At the DFT-PBEsol level, Co2Ag2In3Al3 (space group Pm) shows a shortest bond length from Al to its first coordination sphere of 2.333 Å and a maximum first-shell bond length around aluminum of 3.129 Å. According to DFT (LDA), rhombohedral Hf₄ZrCN₄ (space group R3m) (under biaxial strain of +1% in the (0001) plane) has a calculated band-gap energy of 0.00 eV. At the r2SCAN+D3(BJ) level, TiSnS4 (space group P3m1) shows a calculated band-gap energy of 0.72 eV. At the DFT (LDA) level, trigonal ScGe₂SbSe₅ (space group P3m1) shows a heat of formation of -0.68 eV atom⁻¹. According to SCAN, MgZn3O4 (space group Pmm2) (+1.5% biaxial strain in the (001) plane) (remark: doubtful) has a harmonic average of the effective mass of holes over crystal directions of 0.736 mₑ. At the revPBE level, trigonal MgSiNSb (space group P3m1) (+1% uniaxial deformation along [0001]) shows a strain-induced change in total energy of 0.585 meV per atom and a uniaxial stress (tension positive) of 0.895 GPa. At the PBE+U level, monoclinic K₆V₂O₇ (space group P2₁/c) shows a volume per atom of 19.5 A^3/atom. According to DFT-PBEsol, rhombohedral ZrW₃C₄ (space group R3̄m) has a volume per atom of 10.7 A^3/atom. According to RPBE, YAlN2 (space group P3m1) has a conduction-band effective mass of 0.25 mₑ. According to PET-OMat-S (machine-learned potential), Co3GeSnS2 (space group R-3m) (-1.5% biaxial strain in the (0001) plane) has a strain-induced change in total energy of 4.043 meV per atom and an average in-plane stress (σxx + σyy)/2 (tensile > 0) of -3.028 GPa. According to GFN1-xTB (tight binding), trigonal ordered Sn₀.₂₅Ge₀.₅₆₂₅Si₀.₁₈₇₅ (space group P3m1) (+1.5% uniaxial deformation along [0001]) has a volume per atom of 25.9 A^3/atom. According to DFT-PBEsol, Cu2NI (space group C2) has a volume per atom of 19.3 A^3/atom.